First-principles data

Formula	Space group	Case	Functional	Remark	Result
Ag3NaFr4S4	C2/m, no. 12	-	PET-MAD-S 1.6+D3(BJ) (machine-learned potential)	-	volume per atom 35 Å³/atom
Ag2Mg4Ca	P4_2/mnm, no. 136	(0 0 1) face, film 11.3 angstroms in thickness	PBEsol	-	vacuum work function 3.7 eV
MoTe2 (molybdenum ditelluride)	P-6m2, no. 187	2D form, 1 layer thick	r2SCAN+rVV10	-	⟨d_NN⟩ 2.719 Å; thickness between the outermost atoms 3.588 Å; a-axis length 3.539 Å
CdK4Br6	R-3c, no. 167	neutral Cu at an interstitial site, supercell of 44 atoms	PBEsol	doubtful: the moment doesn't fit the electron count, so bands are partly filled on this k-mesh	cell spin magnetic moment 0.750 Bohr magnetons; maximum site-projected spin moment 0.275 Bohr magnetons